{"formula": "alpha-quartz O2Si", "case": "Fe dopant on a Si site (FeSi), charge -1, spin 5/2, about C2 symmetry, nucleus: Si with 4 O at 1.58 to 1.63 Å, 3.15 Å from the atom with the most spin, mean of 2 alike", "xc": "PBEsol on HSE06 geometries", "integrated spin magnetization in the atom's Voronoi volume [electrons]": 0.020}
{"formula": "4H-CSi", "case": "Fe dopant on a Si site (FeSi), 4H polytype, charge +1, spin 3/2, on the hexagonal site of Si, about C3v symmetry, nucleus: Fe with 4 C at 1.94 to 1.95 Å, part of the defect and with the most spin", "xc": "r2SCAN on HSE06 geometries", "remark": "the ground state is unsure", "integrated spin magnetization in the atom's Voronoi volume [electrons]": 2.913}
{"formula": "diamond cubic Si", "sg": "Fd-3m", "case": "Ga on Si's site next to Ga on Si's site, charge -1, spin 1/2, about D3d symmetry, nucleus: Si with 4 Si at 2.35 to 2.36 Å, 3.75 Å from the atom with the most spin, mean of 6 alike", "xc": "PBEsol on HSE06 geometries", "integrated spin magnetization in the atom's Voronoi volume [electrons]": 0.030}
{"formula": "beta-N4Si3", "case": "B-vacancy pair (BSi–VN), charge +1, spin 1/2, on the N site with 3 Si at a mean 1.73 Å, about Cs symmetry, nucleus: Si with 3 N at 1.69 to 1.70 Å, with the most spin, mean of 2 alike", "xc": "HSE06", "remark": "this charge is never the stable one", "integrated spin magnetization in the atom's Voronoi volume [electrons]": 0.306, "s contribution to the site's PAW-sphere spin magnetisation [electrons]": 0.025, "p-projected spin magnetization within the atom's PAW sphere [electrons]": 0.066, "d-orbital spin population in the atom's PAW sphere [electrons]": 0.015}
{"formula": "monoclinic O2Zr", "case": "interstitial Zr (Zr(i)), charge -1, spin 1/2, about C1 symmetry, nucleus: Zr with 7 O at 2.04 to 2.29 Å, 3.37 Å from the atom with the most spin", "xc": "PBEsol on HSE06 geometries", "integrated spin magnetization in the atom's Voronoi volume [electrons]": 0.015}
{"formula": "HfO2", "sg": "Pca21", "case": "N dopant on an O site (NO), charge +2, spin 1/2, on the O site with 3 Hf at a mean 2.10 Å, about C1 symmetry, nucleus: Hf with 7 O at 2.08 to 2.28 Å, 3.08 Å from the atom with the most spin", "xc": "DD-PBE0 on HSE06 geometries", "remark": "the electron may be partly the host's own", "integrated spin magnetization in the atom's Voronoi volume [electrons]": 0.008}
{"formula": "N2OSi2", "sg": "Cmc21", "case": "P dopant on a Si site (PSi), charge -2, spin 1/2, about C1 symmetry, nucleus: P with 1 O at 1.63 Å and 1 N at 1.76 Å, part of the defect and with the most spin", "xc": "DD-PBE0 on HSE06 geometries", "remark": "this charge is never the stable one", "integrated spin magnetization in the atom's Voronoi volume [electrons]": 0.665}